Simulation summary

| formula | symmetry | method | result |
|---|---|---|---|
| AmLaO₅RaZn | Fmmm, #69 | DFT (r2SCAN) | electric field gradient (EFG) V_zz at zinc nuclei -6.03 ×10²¹ V/m²; EFG asymmetry (Zn) 0.22; magnitude of C_Q(Zn) 17.8 MHz; highest ν_NQR(Zn) 5.29 MHz |
| PbZrO3 | Pba2 | DFT (r2SCAN) | 44 component of the elastic stiffness tensor in Voigt notation 49.5 GPa; 55 component of the elastic stiffness tensor in Voigt notation 59.3 GPa; 66 component of the elastic stiffness tensor in Voigt notation 76.1 GPa |
| Fe5Al | C2/m | DFT (r2SCAN) | B_0 161 GPa |
| GaOSTl | Pca2₁, #29 | r2SCAN+rVV10 shifted to the HSE06 gap | index of refraction along a at a wavelength of 589 nm 2.74; real part of the refractive index for E ∥ b at 589 nm 2.72; refractive index along the c axis at 589 nm 2.87 |